As measured, bulk PbBr2 (Pnma) has a band gap of 4.23 eV (from exciton spectrum). According to rev-vdW-DF2, a freestanding sheet of plumbous bromide (#186) (number of layers: 1) has a theoretical band gap of 2.79 eV.